Simulation summary

With r2SCAN + Landauer transport, we obtain for Cl at the Σ11 (113)[1-10] symmetric tilt grain boundary in fcc Ir (substituting for Ir, 8.16 solute atoms per nm²) (remark: this method missed its lab check on pure metals' clean boundaries; the solute changed the boundary's structure; the solute may have parted the grains; may not be converged) a ΔRA relative to the clean boundary of 0.931 fΩ m², an areal resistance of 1.22 fΩ m², an electron reflection coefficient R (mean) of 71.2 % and a conductance per area from the Landauer formula of 0.5863 ×10¹⁵ S/m².
With RPBE on rescaled r2SCAN geometries, we obtain for one Cl atom captured by the Ta monovacancy in Ta₂N (P3̄1m, no. 162) (Cl coordination: 5 Ta + 4 N, incl. E_f(V_Ta) vs. elemental Ta, Cl source: HCl, H₂ released) (remark: not checked against measurements) a solution energy without ZPE correction of 4.25 eV and an E_sol incl. r2SCAN ZPE of 4.25 eV.
With ωB97X-D3(BJ), we obtain for the product complex of the gas-phase ligand exchange TaF5 + Al(N(CH3)2)3 → Ta(N(CH3)2)F4 + Al(N(CH3)2)2F (singlet spin state) a tantalum–fluorine distance for the bond that the reaction cleaves of 4.17 Å, a Mayer bond order for the tantalum–fluorine bond that undergoes cleavage in the reaction of 0.00, an aluminum–nitrogen distance for the bond that the reaction cleaves of 1.94 Å, a Mayer bond order for the aluminum–nitrogen bond that undergoes cleavage in the reaction of 0.61, a distance between the Ta and N atoms that become bonded in the reaction of 2.19 Å and a Mayer bond order (MBO) of the Ta–N bond created during the reaction of 0.67.
Calculations on substitutional Y on the C site in 4H-SiC (P6₃mc, no. 186) (4H polytype, C k site, charge state +3, off-site Y resembling an interstitial-vacancy pair, free-carrier scattering neglected, defect concentration 1×10²⁰ cm⁻³, directionally averaged) with HSE06 (partly with r2SCAN force constants) + T-matrix and Boltzmann transport (remark: the same calculation in r2SCAN missed its lab check on dopants that give free carriers; the defect's scattering is probably a little low; from a small supercell, whose images affect the defect strongly) yield a reduction in lattice thermal conductivity at 300 K of 72 % and an increase in thermal resistivity at 300 K of 5.5 m K/kW.